Compound, Case, Theory, Remark, Result
non-crystalline HfO2 with 6.7 surface OH groups per square nanometer, "reaction [C6H6N]* + HfCl4 → Cl* + [C6H6N]HfCl3 at a full inhibitor layer of aniline (bound by aniline + OH* → C6H6N* + H2O; 4.2 per nm²), 1.19 nm² slab cell, gas phase at 10 Pa", transition-state theory on rev-vdW-DF2//r²SCAN+rVV10, "not checked against measurements; from a constrained structure, not a true saddle; one patch of a glass that a learned potential made; with estimated vibrations", log10(k/s⁻¹) from the adsorbed state at 250 °C 0.9
bare W(110) surface, "reaction [C6H13S]* + HfCp(NMe2)3 → NMe2* + [C6H13S]Hf(C5H5)(NMe2)2 (HfCp(NMe2)3 = (cyclopentadienyl)tris(dimethylamido)hafnium) at a full inhibitor layer of hexanethiol (bound by HexSH → C6H13S* + ½ H2; 6.1 per nm²), 1.48 nm² slab cell, gas phase at 10 Pa", transition-state theory on optB88-vdW//r²SCAN+rVV10, "not checked against measurements; from a constrained structure, not a true saddle; with estimated vibrations", log10(k/s⁻¹) from the adsorbed state at 250 °C -131.7
"H-capped germanium (100)-(2×1) surface, one H on each atom of the dimers", "reaction Ge2H6 → GeH2(GeH3)* + H*, 1.28 nm² slab cell, gas phase at 10 Pa", transition-state theory on optB88-vdW//r²SCAN+rVV10, r2SCAN+rVV10 missed its lab check on sticking probabilities; with estimated vibrations, log10(k/s⁻¹) from the adsorbed state at 250 °C -2.4
amorphous SiO2 with 4.1 OH per nm², "reaction O-H* + Hf(MeCp)2Me(OMe) → O-Hf(MeCp)2(OMe)* + CH4 (Hf(MeCp)2Me(OMe) = methoxo(methyl)bis(methylcyclopentadienyl)hafnium) at a full inhibitor layer of trimethoxy(propyl)silane (bound by Si(nPr)(OMe)3 + H* → SiC5H13O2* + CH4O; 2.8 per nm²), less one molecule per cell,, 1.45 nm² cell, gas at 10 Pa", transition-state theory on ωB97M-V//r²SCAN+rVV10, not checked against measurements; an unconfirmed saddle; one patch of a glass that a learned potential made; the slab has a lower form; with estimated vibrations, log10(k/s⁻¹) from the adsorbed state at 250 °C 1.5
bare Mo(110) surface, "reaction Mo(NMe2)4 → Mo(NMe2)3* + NMe2* (Mo(NMe2)4 = tetrakis(dimethylamido)molybdenum) at a full inhibitor layer of bis(dimethylamino)dimethylsilane (bound by SiMe2(NMe2)2 → SiC6H17N2* + ½ H2; 2.0 per nm²), 1.54 nm² slab cell, gas phase at 10 Pa", transition-state theory on rev-vdW-DF2//r²SCAN+rVV10, "not checked against measurements; an unconfirmed saddle; its electronic state is in doubt; the inhibitors move aside, over an unknown barrier; with estimated vibrations", log10(k/s⁻¹) from the adsorbed state at 250 °C -10.9
"amorphous Si3N4, surface groups: 4.3 NH2/nm² + 4.3 NH/nm²", "reaction N-H* + Ru(tmm)(CO)3 → N-Ru(CO)3(tmm·H)* (Ru(tmm)(CO)3 = tricarbonyl(trimethylenemethane)ruthenium) at a full inhibitor layer of benzenethiol (bound by PhSH + NH2* → C6H5S* + NH3; 3.4 per nm²), 1.16 nm² slab cell, gas phase at 10 Pa", transition-state theory on HSE06-D3(BJ)//r²SCAN+rVV10, "not checked against measurements; from a constrained structure, not a true saddle; its edge-sharing tetrahedra may be unusually reactive; one patch of a glass that a learned potential made; the slab has a lower form; with estimated vibrations", log10(k/s⁻¹) from the adsorbed state at 250 °C -27.1
bare Ru(0001), "reaction MoO2Cl2 → MoO2Cl* + Cl* at a full inhibitor layer of acetylacetone (enol) (bound by Hacac → C5H7O2* + ½ H2; 2.5 per nm²), 1.57 nm² cell, gas at 10 Pa", transition-state theory on rev-vdW-DF2//r²SCAN+rVV10, "not checked against measurements; from a constrained structure, not a true saddle; the top may be a constrained point on the way into the layer; with estimated vibrations", log10(k/s⁻¹) from the adsorbed state at 400 °C 9.4
bare Cu(111) surface, "reaction [C5H9O2]* + Hf(NMe2)4 → NMe2* + [C5H9O2]Hf(NMe2)3* (Hf(NMe2)4 = tetrakis(dimethylamido)hafnium) at a full inhibitor layer of pivalic acid (bound by tBuCOOH → C5H9O2* + ½ H2; 3.4 per nm²), 1.48 nm² slab cell, gas phase at 10 Pa", transition-state theory on optB88-vdW//r²SCAN+rVV10, "not checked against measurements; from a constrained structure, not a true saddle; with estimated vibrations", log10(k/s⁻¹) from the adsorbed state at 250 °C -11.9
native copper oxide modeled as Cu2O(100) with 5.6 bridging OH nm⁻², "reaction Ru(acac)2(CO)2 → Ru(acac)(CO)2* + acac* (Ru(acac)2(CO)2 = bis(acetylacetonato)dicarbonylruthenium), 1.43 nm² slab cell, gas phase at 10 Pa", transition-state theory on HSE06-D3(BJ)//r²SCAN+rVV10, r2SCAN+rVV10 missed its lab check on sticking probabilities; a lower path may exist; with estimated vibrations, log10(k/s⁻¹) from the adsorbed state at 250 °C 0.3
"Cl-capped silicon (100)-(2×1) surface, one Cl on each atom of the dimers", "reaction SiH3Me → SiH2Me* + H* (opening one of the surface's Si-Si bonds; SiH3Me = methylsilane), 1.18 nm² slab cell, gas phase at 10 Pa", transition-state theory on HSE06-D3(BJ)//r²SCAN+rVV10, r2SCAN+rVV10 missed its lab check on sticking probabilities; a higher saddle may lie on the way; with estimated vibrations, log10(k/s⁻¹) from the adsorbed state at 250 °C -9.1
non-crystalline TiO2 with 4.1 surface OH groups per square nanometer, "reaction RuCp2 → Ru(C5H5)* + C5H5* (RuCp2 = bis(cyclopentadienyl)ruthenium), 1.46 nm² slab cell, gas phase at 10 Pa", transition-state theory on optB88-vdW//r²SCAN+rVV10, r2SCAN+rVV10 missed its lab check on sticking probabilities; a higher saddle may lie on the way; one patch of a glass that a learned potential made; the saddle covers only part of the step; with estimated vibrations, log10(k/s⁻¹) from the adsorbed state at 250 °C -10.5
amorphous Ta2O5 with 4.7 OH per nm², "reaction [C2H3O2]* + Ru(tmm)(CO)3 → [C2H3O2]Ru(tmm)(CO)2* + CO (Ru(tmm)(CO)3 = tricarbonyl(trimethylenemethane)ruthenium) at a full inhibitor layer of acetic acid (bound by AcOH + OH* → C2H3O2* + H2O; 3.9 per nm²), 1.27 nm² cell, gas at 10 Pa", transition-state theory on ωB97M-V//r²SCAN+rVV10, "not checked against measurements; from a constrained structure, not a true saddle; one patch of a glass that a learned potential made; the slab has a lower form; with estimated vibrations", log10(k/s⁻¹) from the adsorbed state at 250 °C -5.7
pristine (100) surface of TiN, "reaction [C5H7O2]* + HfCl4 → Cl* + [C5H7O2]HfCl3* at a full inhibitor layer of acetylacetone (enol) (bound by Hacac → C5H7O2* + ½ H2; 3.4 per nm²), 1.78 nm² slab cell, gas phase at 10 Pa", transition-state theory on rev-vdW-DF2//r²SCAN+rVV10, not checked against measurements; an unconfirmed saddle; with estimated vibrations, log10(k/s⁻¹) from the adsorbed state at 250 °C 0.1
"hydroxylated monoclinic ZrO2(-111), with 4.5 bridging OH per nm²", "reaction O-H* + HfCpCl3 → O-Hf(C5H5)Cl2* + HCl (HfCpCl3 = trichloro(cyclopentadienyl)hafnium), 1.33 nm² cell, gas at 10 Pa", transition-state theory on optB88-vdW//r²SCAN+rVV10, r2SCAN+rVV10 missed its lab check on sticking probabilities; a higher saddle may lie on the way; an unconfirmed saddle; an upper limit; includes a rearrangement of the surface; with estimated vibrations, log10(k/s⁻¹) from the adsorbed state at 250 °C -1.0
non-crystalline Al2O3 with 7.2 surface OH groups per square nanometer, "reaction O-H* + Mo(PhEt)2 → O-Mo(PhEt)(PhEt·H)* (Mo(PhEt)2 = bis(ethylbenzene)molybdenum) at a full inhibitor layer of acetic acid (bound by AcOH + OH* → C2H3O2* + H2O; 5.4 per nm²), less one molecule per cell,, 1.11 nm² slab cell, gas phase at 10 Pa", transition-state theory on rev-vdW-DF2//r²SCAN+rVV10, "not checked against measurements; a surface atom is drawn up, over an unknown barrier; an unconfirmed saddle; one patch of a glass that a learned potential made; the reference layer relaxed to a lower form; the slab has a lower form; with estimated vibrations", log10(k/s⁻¹) from the adsorbed state at 250 °C -13.1
"amorphous WO3 with an OH density of 4.1 nm⁻², as a model of native W oxide", "reaction HfI4 → HfI3* + I*, 1.46 nm² slab cell, gas phase at 10 Pa", transition-state theory on rev-vdW-DF2//r²SCAN+rVV10, "this method missed its lab check on sticking probabilities; from a constrained structure, not a true saddle; one patch of a glass that a learned potential made; with estimated vibrations", log10(k/s⁻¹) from the adsorbed state at 250 °C 10.7
"native cobalt oxide, modelled as wurtzite CoO(0001) with 5.7 bridging OH/nm²", "reaction O-H* + Ru(tmm)(CO)3 → O-Ru(CO)3(tmm·H)* (Ru(tmm)(CO)3 = tricarbonyl(trimethylenemethane)ruthenium) at a full inhibitor layer of acetylacetone (enol) (bound by Hacac + OH* → C5H7O2* + H2O; 2.8 per nm²), less one molecule per cell,, 1.40 nm² slab cell, gas phase at 10 Pa", transition-state theory on optB88-vdW//r²SCAN+rVV10, "not checked against measurements; from a constrained structure, not a true saddle; the true top may be higher; this method nearly closes the oxide's gap; with estimated vibrations", log10(k/s⁻¹) from the adsorbed state at 250 °C -2.7
non-crystalline InGaZnO4 with 6.9 surface OH groups per square nanometer, "reaction O-[C3H9Si]* + Hf(NMe2)4 → O-Hf(NMe2)3* + [C3H9Si]NMe2 (Hf(NMe2)4 = tetrakis(dimethylamido)hafnium) at a full inhibitor layer of (dimethylamino)trimethylsilane (bound by SiMe3(NMe2) + H* → SiC3H9* + C2H7N; 3.4 per nm²), less one molecule per cell,, 1.16 nm² slab cell, gas phase at 10 Pa", transition-state theory on optB88-vdW//r²SCAN+rVV10, not checked against measurements; one patch of a glass that a learned potential made; the slab has a lower form; with estimated vibrations, log10(k/s⁻¹) from the adsorbed state at 250 °C -16.2
"AlN(0001), with NH2 on three in four of the top Al atoms and NH3 on the rest", "reaction MoCl5 → MoCl4(NH)* + Cl* (in which its Mo-Cl bond parts, with what it took from the surface in brackets), 1.00 nm² cell, gas at 10 Pa", transition-state theory on rev-vdW-DF2//r²SCAN+rVV10, this method missed its lab check on sticking probabilities; includes a surface proton's move; other bonds change too; the polar slab has an unscreened field; with estimated vibrations, log10(k/s⁻¹) from the adsorbed state at 250 °C 0.2